Compound & Symmetry & System & Method & Remark & Substitutional energy [eV] \\
\hline
MgAs2 & I4122 & Li substituting for Mg, 1 in 16 & DFT (r2SCAN) & - & 1.05 \\
CaAl2O4 & P21/m & substitutional titanium on the aluminum site (site 2 of 2), 1 in 16 & r2SCAN+rVV10 & - & 1.39 \\
PdAgSn4 & P4/mmm & In substituting for Sn, 1 in 16 & PET-OMAD-S (machine-learned potential) & - & -0.03 \\
In5GaP5As & Cm & substitutional sulfur on the phosphorus site (site 5 of 5), 1 in 15 & DFT-PBEsol & doubtful & -0.16 \\
Ca2Ni3AgSb4 & P-4m2 & substitutional platinum on the silver site, 1 in 4 & hybrid DFT (HSE06) & - & -1.23 \\
In3Ga3AlAs7 & Cm & substitutional zinc on the gallium site (site 2 of 3), 1 in 9 & DFT (LDA) & doubtful: it includes the strain energy of another functional's geometry & 0.60 \\
Sc4SeS3 & Cmmm & substitutional phosphorus on the sulfur site (site 1 of 2), 1 in 12 & SOGGA & doubtful: it includes the strain energy of another functional's geometry & 0.57 \\
Zr4RuAlC2 & P-6m2 & N substituting for C, 1 in 8 & DFT-PBEsol & - & -2.18 \\